Computed values

orthorhombic LiSc2NbN4 (#42), oxygen atom occupying a nitrogen lattice site (next to 1 Li, 1 Nb and 4 Sc), 1 in 16 by DFT-r2SCAN → lattice constant a 6.195 Å, lattice constant b 9.035 Å, lattice constant c 6.205 Å, mean distance from the doped site to its 6 nearest neighbours 2.263 Å, change in volume per atom -0.688 %